DFT results

- ordered Ga0.2Al0.8N in R3m, No. 160, temperature: 300, grain: 20: r²SCAN κph ∥ c (300 K, BTE, r2SCAN) 58.63 W/mK
- Rb3CuAu3 in Cmcm, No. 63: r²SCAN spectral bandwidth of optical hyperbolicity 0.00 eV, C* value in CIELAB colour space 5, L* 70, redness (a*) 0.00, yellowness (b*) 5, smallest principal value of ħω_p 2.13 eV
- SrMg3Cd2 in P6/mmm: r2SCAN, for the best-conducting or the mean polarisation energy ħω_pl of the lowest plasma resonance (highest-conductivity or mean polarisation) 8.99 eV
- MgCuSn in F-43m, No. 216, wavelength: 800, thickness: 10: GGA-PBEsol redness (a*) -3, yellowness (b*) -31, C* value in CIELAB colour space 31, α_sol (flat surface) 33 %, visible light transmittance of a film 10 nm thick 41 %, spectral bandwidth of optical hyperbolicity 0.00 eV
- brannerite-type CdV2O6 in C2/m: a fit to the RPA's screening (on r2SCAN's bands) range-separation parameter 1.40 Å⁻¹
- Y3ScO6 in Ia-3, No. 206: r²SCAN mass density 4.79 g/cm³, formation energy ΔEcp relative to the most competing phases 29 meV per atom, cohesive energy Ec 7.19 eV atom⁻¹
- columbite-type MgV2O6 in Pbcn: r2SCAN+U compression modulus 150 GPa
- Fe2Pd in P4/mmm, No. 123, start: r²SCAN: G₀W₀@r2SCAN inelastic lifetime τ of 2 eV electrons in the G0W0 approximation 2.6 fs, G0W0 electron inelastic scattering length at 2 eV 0.9 nm, hot-hole lifetime at 2 eV (G0W0) 6.9 fs, G0W0 hole inelastic mean free path at 2 eV 1.4 nm, G0W0 electron inelastic scattering length at 5 eV 1.0 nm, majority-to-minority spin ratio of the inelastic mean free path of 2 eV electrons in the G₀W₀ approximation 33.8
- (1 0 0) ZnSb2 surface in Pna21, No. 33: r²SCAN IP 4.59 eV
- Bi7Te in Pnnm, No. 58: r2SCAN+rVV10 mass density 9.44 g/cm³, formation energy ΔEcp relative to the most competing phases 28 meV per atom, cohesive energy Ec 2.57 eV atom⁻¹, total density of states (TDOS) at EF 0.15 per eV per atom
- chalcopyrite ZnSiAs2 in I-42d: G₀W₀@r2SCAN (with r2SCAN's spin-orbit coupling added) calculated lowest direct G₀W₀ quasiparticle gap including SOC 1.85 eV, calculated energy difference between the lowest direct and fundamental quasiparticle gaps (G₀W₀ including spin–orbit coupling) 0.00 eV
- NaLi11Ag6BiSb5 in P-4m2, No. 115: Meep, on r2SCAN with the gap of HSE06 (remark: a lower bound) wire grid polarizer contrast ratio at 365 nm 67.6 dB
- ScTi2N3 in Immm: r²SCAN r2SCAN square-wire resistivity ρ (w = 8 nm, T = 300 K) 25.2 micro-ohm cm
- Ca3P2F4 in Pmm2, No. 25: HSE calculated band gap 0.00 eV
- LaZr6Ni7In3Bi4 in R3, No. 146: r²SCAN calculated minimum direct band gap 0.62 eV
- V2Co3Sn2 in P-4m2, No. 115: r²SCAN net magnetization 0.43 Bohr magnetons per atom
- D019 WIr3: r²SCAN elastic shear modulus 209 GPa, Young's modulus E 531 GPa
- Ba4HfBi4 in P-43n, No. 218: r2SCAN+rVV10 V/N 43.1 Å3/atom
- (0001) CuZnS2 surface in R3m, No. 160: r²SCAN surface formation energy 0.39 J/m2
- LiTaNb2HO3 in P4/mmm, No. 123: r²SCAN ΔHf -1.66 eV atom⁻¹
- FeRh3O6 in R3: r2SCAN+U maximum local moment m_max 3.89 μ_B, saturation magnetic polarisation Js 0.00 T, FM stabilisation energy against the most favourable competing order -2 meV per magnetic atom
- SnF3 in R-3: r2SCAN+rVV10 ΔHf -2.62 eV atom⁻¹
- Ca2FeOsO6 in P21/c, No. 14: r2SCAN+U maximum local moment m_max 3.87 μ_B, saturation magnetic polarisation Js 0.00 T, FM stabilisation energy against the most favourable competing order -239.1 meV per magnetic atom
- BaRe2Os4B2 in I4/mmm, No. 139: BEEF-vdW ΔHf -0.02 eV atom⁻¹
- sulvanite-type Cu3VTe4 in P-43m, No. 215: r²SCAN ΔHf -0.30 eV atom⁻¹
- LaGeAsO6 in P312, No. 149: HSE V/N 12.2 Å3/atom
- (1 0 0) Bi2O3 surface in Iba2, No. 45: r2SCAN+rVV10 surface formation energy 0.38 J/m2
- ScTiCoNiAs2 in R3m, No. 160: Meep, on r2SCAN with the gap of HSE06 wire grid polarizer contrast ratio at 365 nm 49.3 dB, pass-axis transmittance of the wire grid at 365 nm 59 %
- SrFeO4 in I41/a: r²SCAN elastic shear modulus 28 GPa, Young's modulus E 74 GPa
- TlAgGeTe3 in P4/mcc, No. 124: r²SCAN compression modulus 17 GPa
- CrB-type YGe in Cmcm, No. 63: r²SCAN intermediate principal plasma energy normalized to the largest 0.53, α_sol (flat surface) 52 %, visible light transmittance of a film 10 nm thick 31 %, localized surface plasmon resonance quality factor −ε1/ε2 at 633 nm 0.00, R at 633 nm 39 %, polarization contrast in reflectance at 633 nm 2 points
- (1 0 1) Sr2AuTe surface in Cmcm, No. 63: r2SCAN+rVV10 surface formation energy 0.53 J/m2